Simulation summary

According to rev-vdW-DF2, Nb in place of one Ti atom 1.3 Å below the Al-terminated Al3Ti(110) surface has a height of Nb relative to the top atomic plane of the clean surface of -1.28 angstrom, an off-site displacement of Nb of 0.03 angstrom, a closest niobium–aluminum contact distance of 2.71 angstrom, a Bader charge of the niobium atom of -0.27 e and a largest host-lattice atomic displacement u_max of 0.03 angstrom.
At the rev-vdW-DF2 level, a single niobium atom in place of Si in the top plane of the Ru/Si-terminated CsCl-type RuSi (110) surface shows a height of Nb relative to the top atomic plane of the clean surface of 0.11 angstrom, an off-site displacement of Nb of 0.11 angstrom, a closest niobium–ruthenium contact distance of 2.64 angstrom, a closest niobium–silicon contact distance of 2.86 angstrom, a Bader charge of the niobium atom of 1.14 e and a largest host-lattice atomic displacement u_max of 0.13 angstrom.
According to rev-vdW-DF2, Nb in place of one Si atom 0.4 Å below the Si-terminated ZrSi2(021) surface (axes c < a < b, Nb relaxes off the site) (remark: metastable, as a structure with a displaced host atom lies lower) has a height of Nb relative to the top atomic plane of the clean surface of 0.02 angstrom, an off-site displacement of Nb of 0.96 angstrom, a closest niobium–silicon contact distance of 2.46 angstrom, a closest niobium–zirconium contact distance of 2.75 angstrom, a Bader charge of the niobium atom of 0.26 e and a largest host-lattice atomic displacement u_max of 0.35 angstrom.